DFT results

PET-MAD-S 1.6 (machine-learned potential) predicts that ordered InAs0.4Sb0.6 (R3m) has a B_0 of 48 GPa. SevenNet-l3i5 (machine-learned potential) predicts that Pd6RhV (P4/mmm) has a B_0 of 173 GPa. MACE-MPA-0 (machine-learned potential) gives CuZnAlSe3 (Cm) a B_0 of 55 GPa. r²SCAN predicts that Mo3Co2Cu3 (R32) (on the lattice of Mo3Rh2Cu3) has a B_0 of 140 GPa. HISS gives Sr4RhAg3 (R-3m) a B_0 of 32 GPa. PBEsol gives CuInIrTi (F-43m) (with the lattice vectors of ZrIrCuIn) a B_0 of 116 GPa. HSE06 gives BaSiZn2 (R3m) a B_0 of 40 GPa. SevenNet-l3i5 (machine-learned potential) predicts that N2Sc3Sn (P6_3/mmc) has a B_0 of 131 GPa. PET-MAD-S 1.6 (machine-learned potential) predicts that AsAu3Ba2Sn4 (P-4m2) has a B_0 of 58 GPa. PET-MAD-S 1.6 (machine-learned potential) gives CaIn2Sb (P4/mmm) a B_0 of 39 GPa. HSE06 predicts that Be2CuScTe4 (I-42m) (with the lattice vectors of Be2CuGaTe4) has a B_0 of 69 GPa. PET-OMAD-S (machine-learned potential) gives GaGeY (P6_3/mmc) a B_0 of 75 GPa. PET-OMat-S (machine-learned potential) gives AgCo5Cu (I4mm) a B_0 of 156 GPa. PET-OMat-S (machine-learned potential) predicts that Au3In3Ni3Pd (P3m1) has a B_0 of 111 GPa. PBEsol gives MgHg2ZnTe4 (I-4) a B_0 of 42 GPa. r²SCAN gives Al8Cu (I4/mmm) a B_0 of 99 GPa. PET-OMAD-S (machine-learned potential) predicts that PtZn8 (I4/mmm) has a B_0 of 106 GPa. r²SCAN gives rocksaline MgN2W a B_0 of 279 GPa. WC predicts that CaSe3Si (Pm-3m) has a B_0 of 62 GPa. optPBE-vdW gives L12 Ag3In a B_0 of 74 GPa. r²SCAN predicts that CuGe3Sr (I4mm) (with the lattice vectors of SrPdGe3) has a B_0 of 60 GPa. HSE06 predicts that TaPd (P4/mmm) has a B_0 of 222 GPa. r²SCAN predicts that τ-AlMn (P4/mmm) has a B_0 of 116 GPa. SevenNet-l3i5 (machine-learned potential) gives SrScAg2Ga2 (P-3m1) a B_0 of 53 GPa. r²SCAN gives TaAs (Fm-3m) a B_0 of 167 GPa. PBEsol predicts that PtGeS (Pca21) has a B_0 of 155 GPa. SevenNet-l3i5 (machine-learned potential) predicts that Co2Fe7Mn3Pd2 (P4mm) has a B_0 of 248 GPa. SevenNet-0 (machine-learned potential) gives Ta2Ti5 (C2/m) a B_0 of 126 GPa. HSE06 gives Ca3OZn (Pm-3m) a B_0 of 48 GPa. PET-OMAD-S (machine-learned potential) gives YAgTe2 (C2/m) a B_0 of 33 GPa. PBEsol gives Al2CoSn (Cmcm) (with the lattice vectors of CoGaAl2) a B_0 of 190 GPa. LDA predicts that B2 AgSc has a B_0 of 103 GPa.